First-principles data

r2SCAN meta-GGA predicts that the Co6 Fe5 Si1 (001) surface (Immm) (5.9 Å thick) has a WF of 4.96 eV.